At the r2SCAN+U+rVV10 level, O3-type KCrO2 shows a density-of-states mass of the electrons of 3.35 mₑ, an electrons' least distance to the next band, among the states near their edge of 0.00 eV, an electron mass in the lightest direction of 2.02 mₑ, an electron mass in the heaviest direction of 3.89 mₑ, an electrons' distance to the next band at their edge of 0.31 eV and a density-of-states mass of the holes of 6.35 mₑ.
At the DFT-r2SCAN level, cubic BeGa2O4 (Fd-3m, cubic) shows a density-of-states mass of the electrons of 0.35 mₑ, an electron mass in the lightest direction of 0.35 mₑ, an electron mass in the heaviest direction of 0.35 mₑ, an electrons' distance to the next band at their edge of 2.02 eV, a density-of-states mass of the holes of 17.82 mₑ and a hole mass in the lightest direction of 3.50 mₑ.